1. trigonal Pd₂TlSe₃ (P-3m1): HSE06 calculated widest gap near the Fermi level 0.596 eV, calculated gap between filled and empty levels 0.596 eV
2. MnP-type WP (Pnma), (110)-oriented surface, 8.4 Å thick film: HSE06 (remark: doubtful: it includes the strain energy of another functional's geometry) surface energy 2.56 J/m2
3. Pt2CuZn (I4/mmm), neutral Zn-on-Pt antisite, 32-atom cell: r²SCAN+SOC density of states within about 0.4 eV of the Fermi level 0.361 states/eV per atom
4. monoclinic Pt₆Ni₅Al (C2/m): HSE06 net moment 0.61 μB/atom
5. orthorhombic Cd₂GeAs₄ (Pnma), Na-on-Cd substitution, substitution level 1/8: r²SCAN lattice constant a 7.279 Å, lattice constant b 7.459 Å, lattice constant c 12.87 Å, mean distance from the doped site to its 4 nearest neighbours 2.805 Å, change in volume per atom 0.602 %
6. NbW2S4Te2 (Cm), sheet, 1 layer: HSEsol work function 5.61 eV
7. orthorhombic In₂GaP₃ (Pmn2₁), Si-on-Ga substitution, substitution level 1/4: MACE-MPA-0 (machine-learned potential) substitution energy 0.91 eV
8. cubic MnZnFe₄O₈ (F-43m), neutral O monovacancy (next to 3 Fe and 1 Mn), 28-atom host supercell: HISS net spin moment of the cell 18 μB, largest spin moment on one atom 4.284 μB